Computed values

r²SCAN run on calcium silver tin selenide CaAg2SnSe4 (space group No. 82) finished: volume = 29.6 Å³ per atom
r²SCAN run on DyIr3B2 (space group P6/mmm) finished: density = 15.80 g/cm³, energy above competing phases = 5 meV/atom, states at Fermi level = 0.28 per eV per atom
r²SCAN run on Ag16Cu8P8PoS31 (space group No. 1) finished: volume = 20.2 Å³ per atom
r²SCAN run on molybdenum nitride Mo4N3 (space group No. 194) finished: net magnetic moment = 0.00 μB per atom